Simulation summary

chalcopyrite zinc silicon arsenide, temperature: 600, bands: hse06, doping: 20
functional: Boltzmann transport at a constant relaxation time (r2SCAN's bands fitted to HSE06's, with spin-orbit coupling)
thermopower at 600 K for hole doping of 10²⁰ cm⁻³ within the constant scattering time approximation: 190 μV/K
p-type conductivity mass at 600 K and a doping level of 10²⁰ cm⁻³: 0.47 m₀
Fermi surface complexity factor at 600 K for a hole concentration of 10²⁰ cm⁻³: 2.9
peak thermoelectric power factor (PF) for holes at 600 K with a constant relaxation time of 10 fs: 30.8 μW/(cm K²)
p-type PF_max (best axis, 600 K, τ = 10 fs): 33.2 μW/(cm K²)
ratio of the maximum p-type power factor along the best axis to the worst-axis power factor at the same carrier concentration and 600 K: 1.1